DFT results

Task: estimate the HSE06 on r2SCAN geometries result for Ni substituting for Al at a mixed (a+c) threading dislocation in AlN [#186] (Burgers vector 1/3⟨11-23⟩, line along [0001], glide plane (1-100), lowest core structure found, one defect per 10.0 Å of line) (remark: the same calculation in r2SCAN missed its lab check in Si; may not be converged with the cell's size).
Answer: defect–dislocation binding energy at E_F = E_V + 1.35 eV, positive for attraction 1.77 eV and defect–dislocation binding energy at E_F = E_V + 4.15 eV, positive for attraction 2.32 eV

Q: What does DD-r2SCAN give for C on O's site next to Ge on Si's site in α-quartz SiO2 [P3221] (in its lowest form at each charge) (remark: not checked against measurements)?
A: The relaxation volume at charge -1, Fermi level at the top of the valence band is 13.5 Å3 and the ΔV_rel (q = -1, E_F = E_C) is -7.2 Å3.